A Zn atom (bonded to 4 O at 1.97 to 2.04 Å) in amorphous In-Ga-Zn oxide (In:Ga:Zn = 5:1:6) (defect-free, quenched sample 1) was studied in LAK on r²SCAN geometries (remark: such values missed their lab check; a learned potential made the glass), where its ⁶⁷Zn C_Q equals 11.7 MHz. Within HSE06 hybrid DFT, Hf_i (intralayer) in free-standing monolayer 1T-HfSe$_{2}$ (remark: the same atoms are lower as another defect; such sites, shapes and spins missed their lab check) is found to have a total spin magnetisation (q = +2) of 0.0 Bohr magnetons and a total spin magnetisation (q = +1) of 1 Bohr magnetons. Within r2SCAN meta-GGA, B2 PdCu (Pm$\bar{3}$m) (remark: not checked against measurements) is found to have an open-sheet share of the Fermi surface area of 84 % and a closed hole pocket share of the Fermi surface area of 16 %. $\mathrm{Si_{Al}}$–$\mathrm{O_{i}}$ in alpha-Al$_{2}$O$_{3}$ (R$\bar{3}$c) (ground-state configuration in each charge state) was studied in r2SCAN meta-GGA (remark: not checked against measurements), where its relaxation volume at charge +1, Fermi level at the top of the valence band equals 7.9 Å^3, its relaxation volume in charge state +1 with the Fermi level at the conduction band minimum equals 15.9 Å^3, its dE_f/dε_∥ ((001) biaxial strain, tension positive, charge state +1, E$_{F}$ = E$_{VBM}$) equals -166 meV/%, its dE_f/dε for uniaxial stress ∥ [100] (ε > 0 in tension, q = +1, E$_{F}$ = E$_{VBM}$, min. over orientations) equals -126 meV/% and its formation energy change per unit tensile strain under [100] uniaxial stress, highest value over orientations, q = +1, E$_{F}$ at the valence band maximum equals 5 meV/%. Within RPBE//rev-vdW-DF2, the reaction C2H2* → CHC* + H* on Ni/Si-terminated NiSi(010) (axes b < a < c) is found to have a forward activation barrier from the adsorbed reactant of 1.54 eV and a TS energy vs. gas-phase reactant of -0.60 eV. Within DFT (PBEsol), a 6-atom Co cluster on bare β-Mo2N(001) (lowest form found, unreacted with the surface) (remark: the same calculation in r2SCAN+rVV10 missed its lab check; rests on an intact structure that is metastable against reacting with the surface; the flat form isn't level) is found to have a dissociation energy for loss of one atom as an isolated adatom of 0.48 eV, a reaction energy for dissociation into adsorbed fragments of 4 and 2 atoms of 0.40 eV and a reaction energy for dissociation into adsorbed fragments of 3 and 3 atoms of 0.18 eV. Within LAK on r²SCAN geometries, an In atom (bonded to 5 O; 3.75 Å from the defect) at an O vacancy holding one H (charge +1; as H on metal; the missing O was bonded to 1 In and 3 Zn; nearest metals Zn at 1.9 Å, Zn at 2.3 Å, In at 2.6 Å, Zn at 2.9 Å and Ga at 3.2 Å) in amorphous InGaZnO4 (cooled at 270 K/ps) (remark: such values missed their lab check, which had only other elements; a learned potential made the glass; includes a lasting rearrangement of the glass) is found to have a ¹¹⁵In quadrupole coupling C_Q (eQV_zz/h) of -190 MHz. Within r²SCAN+rVV10, CH$_{4}$/m-ZrO$_{2}$($\bar{1}$11) (clean surface) (associative (non-dissociative) adsorption at 0.75 nm⁻²) is found to have an E$_{slab}$+ads − E$_{slab}$ − E$_{ads}$,free of -0.29 eV. Within rev-vdW-DF2, an ordered monolayer of C6H6O (R-OH → RO* + ½ H2, R = phenyl) on adsorbate-free Cu(111) surface (5.21 molecules/nm², 2 per cell) (remark: this kind of calculation missed its lab check; such changes were mostly too negative) is found to have a ΔWF upon coating of -1.02 eV. interstitial hydrogen in amorphous indium gallium zinc oxide (In:Ga:Zn = 3:1:1) (sample-averaged, Fermi level at the conduction band minimum (n-type limit), ½H$_{2}$ reference) was studied in HSE06 hybrid DFT (remark: a learned potential made the glass; not checked against measurements), where its min. E$_{f}$ over sites (charge state +1) equals -1.34 eV and its formation energy at the most stable site in charge state -1 (hydride only at charge -1) equals 0.97 eV. Within r²SCAN + Boltzmann transport with a constant relaxation time, C15b AuBe$_{5}$ (r2SCAN-relaxed structure) (remark: this method missed its lab check on Hall coefficients for a constant mean free path) is found to have an ordinary R$_{H}$ at 295 K (low-field limit, negative if electron-like) of -1.15 ×10⁻¹⁰ m³/C. Within rev-vdW-DF2, the band of the antisymmetric C-H stretch of CH3 bonded to C (2 modes per cell) at the reacting site after the step EtSH → SEt* + H* (EtSH dissociates at a bond to H) on bare ruthenium (0001) substrate (cell area 1.0 nm²) (remark: such values missed their lab check in r2SCAN+rVV10; the product may have lower forms) is found to have a harmonic freq. (intensity-weighted avg.) of 3005 cm^-1. The etch step (*Si)GeBr3 + H(g) → *Si• + GeHBr3(g) (H• breaking the last Ge-Si back bond, from the Ge side) on Si(111), with one H on each top Si atom (1.15 nm² cell) was studied in r²SCAN+rVV10 (remark: not checked against measurements), where its adsorption energy before reaction (negative if bound) equals -0.06 eV and its E$_{rxn}$, isolated reactants to isolated products equals -0.53 eV. tetragonal CaCu$_{4}$Al$_{8}$ (I4/mmm) (r2SCAN-relaxed structure) was studied in r2SCAN meta-GGA, where its average Fermi velocity equals 8.11 ×10⁵ m/s. Within r²SCAN+rVV10//rev-vdW-DF2, the reaction Al(CH3)* → Al* + CH3* on Al/Sc-terminated Al3Sc(111) precovered with 9.5 C per nm² (surface cell area 1.16 nm²) (remark: the same calculation in rev-vdW-DF2 missed its lab check on clean surfaces' barriers; the surface itself rearranges; the layer rearranges into a lower form than its reference; an adsorbed state may be short-lived; the layer has a lower arrangement that the search missed; the barrier may be far too high, as the path may not begin at the reactant's lowest pose; may include a further rebuilding of the surface; the products may have a lower form, or attract; the top lies below the separated reactants or products) is found to have a reverse activation energy relative to the separately adsorbed products of -0.32 eV. Within rev-vdW-DF2, RuCp2 adsorbed on bare cubic TaN(100), distorted (associative (non-dissociative) adsorption at 0.65 nm⁻²) (remark: the same calculation in r2SCAN+rVV10 missed its lab check; the thin slab distorts; the surface is metastable, as it has a lower form) is found to have an E$_{slab}$+ads − E$_{slab}$ − E$_{ads}$,free of -0.66 eV.